Q: What does DFT-r2SCAN give for defect complex of Cu_In and H near the interface of amorphous HfO2 on amorphous In2O3 (at a depth of 3.2 Å in amorphous In2O3 from interface 1) (remark: one site in one model; the glass itself may hold the carrier; includes a wider rearrangement of the stack; involves a charge at which the stack's own anions bond to each other; its depth differs with its charge; not checked against measurements)?
A: The defect level (+4/+3) above EV of a-In2O3 is 0.01 eV, the defect level (+3/+1) above EV of a-In2O3 is 0.48 eV and the defect level (+3/0) above EV of a-In2O3 is 0.64 eV.